First-principles data

InGa5BN7 [R3m] by DFT-r2SCAN => E_form -0.43 eV atom⁻¹
AlB2-type ScB₂ by PET-OMAD-S (machine-learned potential) => E_form -0.89 eV atom⁻¹ [lab value: formation enthalpy -63.3 kcal/mol (298 K)]